First-principles data

With r2SCAN+rVV10, we obtain for Bi2FeTe4 (space group R-3m, #166) a density ρ of 7.47 g cm⁻³, an energy relative to competing phases of 80 meV per atom and a cohesive energy (E_coh) of 3.00 eV/atom.
With DFT-r2SCAN, we obtain for SrIn4 (space group I4/mmm, #139) a density ρ of 6.22 g cm⁻³, an energy relative to competing phases of -12 meV per atom, a cohesive energy (E_coh) of 2.69 eV/atom and a density of states at the Fermi level of 0.18 per eV per atom.
With DFT-r2SCAN, we obtain for Ti4Fe3Co5 (space group P-6m2) a density ρ of 7.09 g cm⁻³, an energy relative to competing phases of 104 meV per atom, a cohesive energy (E_coh) of 4.92 eV/atom and a density of states at the Fermi level of 1.00 per eV per atom.
Calculations on CsIn4S5 (space group C2/m, #12) with DFT-r2SCAN yield a density ρ of 4.63 g cm⁻³ and a cohesive energy (E_coh) of 3.34 eV/atom.
Calculations on WFe4NiAl4 (space group P4/nmm, #129) with DFT-PBEsol yield a density ρ of 8.14 g cm⁻³ and a density of states at the Fermi level of 0.32 per eV per atom.
Calculations on K2Cu2GeS4 (space group P2/c) with r2SCAN+rVV10 yield a density ρ of 3.57 g cm⁻³, an energy relative to competing phases of 1 meV per atom and a cohesive energy (E_coh) of 3.77 eV/atom.
Calculations on Li2NiN (space group P6/mmm, #191) (spin-restricted) with DFT-r2SCAN yield a density ρ of 3.36 g cm⁻³, a cohesive energy (E_coh) of 3.53 eV/atom and a density of states at the Fermi level of 0.309 per eV per atom.
With DFT-r2SCAN, we obtain for Sr2NiTaO6 (space group R-3) a density ρ of 7.05 g cm⁻³, an energy relative to competing phases of 24 meV per atom and a cohesive energy (E_coh) of 6.08 eV/atom.
Calculations on Li2WO4 (space group I-42d, #122) with DFT-r2SCAN yield a density ρ of 4.95 g cm⁻³, an energy relative to competing phases of 18 meV per atom and a cohesive energy (E_coh) of 5.62 eV/atom.
Calculations on alpha-MnTe with DFT-PBE yield a density ρ of 6.45 g cm⁻³, an energy relative to competing phases of 35 meV per atom, a cohesive energy (E_coh) of 3.28 eV/atom and a density of states at the Fermi level of 0.07 per eV per atom. Measurements on MnTe (P63/mmc) find a density of 6 g/cm³ (hexagonal, 298 K) and a cohesive energy of 585 kJ/mol, or 3.03 eV per atom (heats of formation).
With DFT-r2SCAN, we obtain for Cs2PdCl2F4 (space group I4/mmm, #139) a density ρ of 4.22 g cm⁻³, an energy relative to competing phases of 21 meV per atom and a cohesive energy (E_coh) of 3.32 eV/atom.
With r2SCAN+U, we obtain for Li3Mn2In3O8 (space group C222, #21) a density ρ of 5.74 g cm⁻³ and an energy relative to competing phases of 10 meV per atom.
With DFT-r2SCAN, we obtain for N3S4Cl (space group Cmcm) a density ρ of 2.01 g cm⁻³, an energy relative to competing phases of 418 meV per atom and a cohesive energy (E_coh) of 3.08 eV/atom.
With DFT-r2SCAN, we obtain for Sr2Ir2GeAs (space group P2_1, #4) a density ρ of 8.28 g cm⁻³, an energy relative to competing phases of 80 meV per atom, a cohesive energy (E_coh) of 4.87 eV/atom and a density of states at the Fermi level of 0.54 per eV per atom.
Calculations on BaRh4P4 (space group P4/mmm) with r2SCAN+rVV10 yield a density ρ of 6.60 g cm⁻³, an energy relative to competing phases of 84 meV per atom, a cohesive energy (E_coh) of 5.29 eV/atom and a density of states at the Fermi level of 0.41 per eV per atom.
Calculations on Rb3V2Br7 (space group Cmmm, #65) with r2SCAN+U yield a density ρ of 3.82 g cm⁻³ and an energy relative to competing phases of 37 meV per atom.